[RPBE//r2SCAN+rVV10] bare Ru(0001), reaction BuPO3H2 → C4H10O3P* + H* (by C-H scission; BuPO3H2 = butylphosphonic acid), 1.01 nm² cell (remark: not checked against measurements): reaction energy (from the separated reactants to the adsorbed products, with the surface annealed) = 0.33 eV
[optB88-vdW//rev-vdW-DF2] *SiHOH → *SiOH + *H over Mo(321) (remark: not checked against measurements): reaction energy (each species adsorbed separately) = -0.48 eV
[rev-vdW-DF2//r2SCAN+rVV10] SiO₂(101) surface (α-cristobalite) bearing 4.9 OH/nm² as single silanols, reaction La-O-H* + Hf(NMe2)4 → La-O-Hf(NMe2)3* + HNMe2 (next cycle's ligand exchange; following O-H* + LaCp3 → O-La(C5H5)2* + CpH and then O-La(C5H5)2* + H2O → O-La(C5H5)(OH)* + CpH and then O-La(C5H5)(OH)* + H2O → O-La(OH)2* + CpH; the grafted La is bonded to two O and two OH of the surface), lateral cell area of 1.63 nm² (remark: not checked against measurements): reaction energy (from the separated reactants to the separated products) = -1.60 eV, reaction energy (from the separated reactants to the adsorbed products, before desorption) = -2.73 eV, desorption energy of the gaseous product = 1.12 eV